Computed values

crystal & space group & case & theory & result \\
\hline
Mg$_{2}$Hg$_{2}$SSe$_{3}$ & P3m1, #156 & -2% biaxial strain in the (10-10) plane & r²SCAN & strain energy 4.707 meV per atom; mean in-plane normal stress in the tension-positive convention -1.391 GPa \\
CuCNS & P6$_{3}$mc, #186 & +1% biaxial strain in the (10-10) plane, other dimensions held & r²SCAN & strain energy 1.822 meV per atom; mean in-plane normal stress in the tension-positive convention 1.676 GPa \\
CsRbH4N2 & Pm & +3% biaxial strain in the (001) plane & r²SCAN & strain energy 1.649 meV per atom; mean in-plane normal stress in the tension-positive convention 0.402 GPa \\
RbTaF6 & Fm-3m & +3% uniaxial strain along [111] & PET-MAD-S 1.6+D3(BJ) (machine-learned potential) & strain energy 0.829 meV per atom; uniaxial stress σ (positive in tension) 0.280 GPa \\